Calculated properties

1. C9H7NO4Zn (C2/c, no. 15), self-trapped hole (STH): r2SCAN+rVV10 polaron self-trapping energy 0.59 eV, height of the level above the top of the valence band 1.54 eV, lattice deformation energy 0.95 eV, hopping energy barrier E_hop 0.14 eV
2. BiSbTe3 (R3m, no. 160), self-trapped hole (STH): r2SCAN+rVV10 (remark: no self-trapped carrier was found) polaron self-trapping energy 0.00 eV
3. alpha-quartz GeO2 (P3121), self-trapped electron: r2SCAN (remark: no self-trapped carrier was found) polaron self-trapping energy 0.00 eV
4. Ba2Cu2Cd2S5 (barium copper cadmium sulfide) (C2/m, no. 12), self-trapped hole (STH): r2SCAN (remark: no self-trapped carrier was found) polaron self-trapping energy 0.00 eV
5. AgCuInGaTe4 (I-4, no. 82), electron trapped by its own lattice distortion: r2SCAN+rVV10 (remark: no self-trapped carrier was found) polaron self-trapping energy 0.00 eV
6. CdZnTe2 (P-4m2), self-trapped hole: r2SCAN+rVV10 (remark: no self-trapped carrier was found) polaron self-trapping energy 0.00 eV
7. Ba2TiS4 (barium titanium sulfide) (P2_1/m, no. 11), self-trapped hole (STH): r2SCAN+rVV10 polaron self-trapping energy 0.19 eV, height of the level above the top of the valence band 0.65 eV, lattice deformation energy 0.46 eV
8. La3SbO3 (C2/m, no. 12), self-trapped hole (STH): r2SCAN (remark: no self-trapped carrier was found) polaron self-trapping energy 0.00 eV